First-principles data

Formula  Space group  Case  Functional  Remark  Surface energy per unit area [J/m²]
sinoite (Si2N2O)  -  (010) slab, 8.2 Å film  r2SCAN+D3(BJ)  doubtful: it includes the strain energy of another functional's geometry  2.4
TaNbSb2  Imm2  (010) surface, 7.4 Å film  PBEsol  -  1.9
IrSbS  Pmn21  (100) surface, 9.6 Å film  PET-MAD-S 1.6 (machine-learned potential)  -  1.6
Al1 N4 Sc2 Y1  C2/m  (010) slab, 6.4 Å film  PET-OMAD-S (machine-learned potential)  -  2.2
CaPtGa  Pnma  (010) surface, 4.4 Å film  r2SCAN  -  1.0
orthorhombic AgInS2  -  (010) slab, 12.3 Å film  PBEsol  -  0.4
Ga1 In2 P3  I-4m2  (100) slab, 8.2 Å film  PBE+D3  doubtful: it includes the strain energy of another functional's geometry  0.8
rock-salt SrS  -  (110) slab, 12.9 Å film  PBE  -  0.8